Computed values

NbPb2Se6Sn (P4/mmm, tetragonal) | MS2 | DOS near E_F (about ±0.2 eV): 0.240 states/eV per atom
CGe2Si2Sn (Imm2, orthorhombic), shear strain of +1.5% between the [001] and [100] directions | WC | DOS near E_F (about ±0.2 eV): 0.223 states/eV per atom | strain energy: 0.552 meV atom⁻¹ | shear stress: 0.634 GPa
Ta3W4 (R3), +1.5% shear strain between [1-100] and [11-20] | PBE | DOS near E_F (about ±0.2 eV): 0.643 states/eV per atom | strain energy: 1.118 meV atom⁻¹ | shear stress: 1.417 GPa
CN2Nb2Zr (I4/mmm, tetragonal), lattice fixed to that of Hf2ZrCN2 | RPBE | DOS near E_F (about ±0.2 eV): 0.416 states/eV per atom
FeCo3 (Pm-3m) | r²SCAN | DOS near E_F (about ±0.2 eV): 0.588 states/eV per atom | average Fermi velocity: 4.745 10⁵ m/s | spin polarization near the Fermi level: -57.89 % | G_H: 68.79 GPa | Young's modulus E in the Hill approximation: 185.2 GPa | elastic modulus C11: 232.6 GPa
HfN2Ti (P4/nmm, tetragonal), lattice fixed to that of HfScN2 | PBE | DOS near E_F (about ±0.2 eV): 0.423 states/eV per atom
tantalum diselenide, 2D sheet, biaxially strained in plane by -2% | PBE | DOS near E_F (about ±0.2 eV): 0.833 states/eV per atom | strain energy: 11.73 meV atom⁻¹ | avg. in-plane σ_2D (tension > 0): -2.771 N/m
C3Hf2Ti (P-3m1, trigonal) | PBE | DOS near E_F (about ±0.2 eV): 0.146 states/eV per atom | G_H: 177.6 GPa | Young's modulus E in the Hill approximation: 427.2 GPa | elastic modulus C11: 473.0 GPa | elastic modulus C12: 119.3 GPa | elastic modulus C13: 127.9 GPa
FeO6V2, 2D sheet | BLYP | DOS near E_F (about ±0.2 eV): 0.688 states/eV per atom | spin polarization near the Fermi level: -44.79 % | highest spin moment of any atom: 3.044 μ_B
MoSi2 (Fm-3m) | PBE | DOS near E_F (about ±0.2 eV): 0.768 states/eV per atom | average Fermi velocity: 4.443 10⁵ m/s | total energy with respect to the P6222 structure: 801.2 meV atom⁻¹
CoNi2PtSi4 (Pm, monoclinic), +1.6% [010] uniaxial strain | PBEsol | DOS near E_F (about ±0.2 eV): 0.282 states/eV per atom | strain energy: 0.963 meV atom⁻¹ | uniaxial normal stress (compression negative): 1.795 GPa
tetragonal Ba122 (I4/mmm, tetragonal), under biaxial strain of +1.2% in the (001) plane | PBEsol | DOS near E_F (about ±0.2 eV): 0.623 states/eV per atom | strain energy: 1.874 meV atom⁻¹ | mean in-plane normal stress in the tension-positive convention: 1.493 GPa